{"formula": "ordered MgGe0.5Si0.5O3", "sg": "P2_1/c", "xc": "DFT (PBEsol)", "bulk modulus [GPa]": 220}
{"formula": "O8Sc2V3", "sg": "C2/m", "xc": "DFT (PBEsol)", "bulk modulus [GPa]": 188}
{"formula": "Pb3SSe2", "sg": "C2/m", "xc": "MACE-MPA-0 (machine-learned potential)", "bulk modulus [GPa]": 45}
{"formula": "Cu4LaO8Y", "sg": "I-4", "xc": "MACE-MPA-0 (machine-learned potential)", "bulk modulus [GPa]": 144}
{"formula": "BeS2Zn", "sg": "Pmc2_1", "xc": "PET-OMAD-S (machine-learned potential)", "bulk modulus [GPa]": 84}
{"formula": "ordered Ta0.75Nb0.25Ru", "sg": "P4/mmm", "xc": "MACE-MPA-0 (machine-learned potential)", "bulk modulus [GPa]": 208}
{"formula": "GeSi5VW2", "sg": "Fmm2", "xc": "DFT (PBEsol)", "bulk modulus [GPa]": 209}
{"formula": "AsCaO8PZr", "sg": "Cm", "xc": "MACE-MPA-0 (machine-learned potential)", "bulk modulus [GPa]": 59}
{"formula": "Cs5AuP2", "sg": "R-3m", "xc": "PET-OMAD-S (machine-learned potential)", "bulk modulus [GPa]": 19}
{"formula": "Pd2Pt3Te", "sg": "C2/m", "xc": "PET-OMat-S (machine-learned potential)", "bulk modulus [GPa]": 172}
{"formula": "MoO6V2", "sg": "P4_2/mnm", "xc": "PET-OMat-S (machine-learned potential)", "remark": "doubtful: it relaxed to a cell whose proportions differ from the given one's by over 8%", "bulk modulus [GPa]": 214}
{"formula": "Ag2GeSTe2", "sg": "Cmc21", "xc": "DFT (PBEsol)", "bulk modulus [GPa]": 51}